According to r2SCAN+rVV10, Ca1 O8 Se2 Tl2 (space group R-3m) has a m_e* of 0.63 m0.

According to GGA-PBEsol, Al1 Ga1 In5 P7 (space group R3m) (+2.4% biaxial strain in the (0001) plane) has a m_e* of 0.08 m0.